Computed values

When a F$_{C}$ center in 4H-silicon carbide (space group No. 186) (most stable configuration of each charge state) is calculated with HSE (remark: it may have changed its form; not checked against measurements), the strain-induced shift in formation energy under -2% in-plane biaxial strain on (001), charge state q = 0 is -179 meV.

When the V$_{O}$–V$_{O}$ pair in tetragonal hafnium silicate (space group No. 141) (most stable configuration of each charge state) is calculated with HSE (remark: a charge isn't stable at this strain; not checked against measurements), the change in defect formation energy at -2% biaxial strain in the (001) plane for charge state +2, with the Fermi level at the VBM is 72 meV.

When a Sn$_{Hf}$ center in m-hafnium oxide (most stable configuration of each charge state) is calculated with HSE (remark: it may have changed its form; not checked against measurements), the change in defect formation energy at -2% biaxial strain in the (001) plane for charge state -2, with the Fermi level at the VBM is 526 meV.

When Ni on Al's site in θ-CuAl2 (space group I4/mcm) is calculated with GGA-PBEsol (remark: it may have changed its form; not checked against measurements), the change in defect formation energy at -2% biaxial strain in the (001) plane is -87 meV.

We ran HSE on the H$_{i}$–Cu$_{Zn}$ pair in B4 zinc oxide (most stable configuration of each charge state) (remark: it may have changed its form; not checked against measurements) and found that its strain-induced shift in formation energy under -2% in-plane biaxial strain on (001), charge state q = 0 is 109 meV.

We ran HSE on the O$_{i}$–Ti$_{Ga}$ pair in monoclinic gallium oxide (most stable configuration of each charge state) (remark: it may have changed its form; not checked against measurements) and found that its change in defect formation energy at -2% biaxial strain in the (001) plane for charge state -1, with the Fermi level at the VBM is 362 meV.

When a V$_{In}$ center in monoclinic IGZO (space group No. 10) (chemically ordered cations, lowest-energy relaxed structure in each charge state) is calculated with HSE (remark: the supercell may bias an open shell's anisotropy; a charge isn't stable at this strain; not checked against measurements), the change in defect formation energy at -2% biaxial strain in the (001) plane for charge state -2, with the Fermi level at the VBM is -20 meV.

We ran HSE on a C$_{N}$ center in wurtzite aluminum nitride (most stable configuration of each charge state) (remark: it may have changed its form; not checked against measurements) and found that its change in defect formation energy at -2% biaxial strain in the (001) plane for charge state +1, with the Fermi level at the VBM is -32 meV.